First-principles data

Crystal & Symmetry & Case & Theory & Result \\
\hline
AgPdZr$_4$ & Cmmm, #65 & - & DFT (r2SCAN) & density of states within about 0.2 eV of the Fermi energy 0.490 states/eV per atom \\
RhW & Pmma, #51 & under biaxial strain of +2.4% in the (010) plane & HISS & density of states within about 0.2 eV of the Fermi energy 0.597 states/eV per atom; Fermi-surface average of v$_F$ 6.043 10⁵ m/s; elastic strain energy 35.74 meV/atom; mean biaxial stress (tension positive) 15.71 GPa \\